DFT results

DFT-r2SCAN predicts that Sn6S2SeTe3 in Pmmm (on the lattice of Pb6S2SeTe3) has a mean nearest-neighbor separation of 3.136 Å and an average nearest-neighbor distance at the 6-coordinate Sn site of 3.159 Å. DFT-PBEsol gives orthorhombic Mn3Sn2 in Pnma, orthorhombic ([100]–[010] shear strain: +5.4%) a mean nearest-neighbor separation of 2.553 Å, a minimum first-shell distance around Sn of 2.578 Å and a distance from tin to the furthest atom in its first coordination sphere of 3.164 Å. DFT-r2SCAN gives epsilon-Au3In ([010]–[100] shear strain: +1.5%) a mean nearest-neighbor separation of 2.901 Å, a minimum first-shell distance around In of 2.895 Å and a distance from indium to the furthest atom in its first coordination sphere of 3.037 Å. DFT-r2SCAN gives ZrIr2SiGe in I4mm (-4.5% uniaxial strain along [001], other dimensions held) a mean nearest-neighbor separation of 2.442 Å, a minimum first-shell distance around Ir of 2.338 Å and a distance from iridium to the furthest atom in its first coordination sphere of 2.412 Å. DFT-r2SCAN predicts that orthorhombic HfGe in Immm, orthorhombic (lattice fixed to that of TaGe) has a mean nearest-neighbor separation of 2.577 Å and an average nearest-neighbor distance at the 6-coordinate Hf site of 2.679 Å. DFT-r2SCAN predicts that monoclinic Hf5Au in C2/m, monoclinic (lattice fixed to that of Nb5Au) has a mean nearest-neighbor separation of 2.831 Å and an average nearest-neighbor distance at the 14-coordinate Hf site of 3.049 Å. DFT-PBEsol gives cubic VPd3 in Pm-3m, cubic (spin arrangement: tetrahedral) a mean nearest-neighbor separation of 2.713 Å. DFT-PBEsol gives monoclinic Cr2TiNbN4 in P2/m, monoclinic (two-up, one-down spin sequence) a mean nearest-neighbor separation of 2.066 Å.